Calculated properties

With DD-RSH-CAM, we obtain for the point defect $\mathrm{Ni_{Ti}}$ in tetragonal lead titanium oxide [P4mm] (remark: this charge state isn't settled) a distance from the Ni atom to its nearest neighbour, O (charge +3) of 2.00 Å, a displacement of the Ni atom from the lattice site (charge +3) of 0.13 Å, a distance from the Ni atom to its nearest neighbour, O (charge +1) of 2.00 Å, a displacement of the Ni atom from the lattice site (charge +1) of 0.14 Å, a distance from the Ni atom to its nearest neighbour, O (charge -1) of 1.96 Å and a displacement of the Ni atom from the lattice site (charge -1) of 0.08 Å.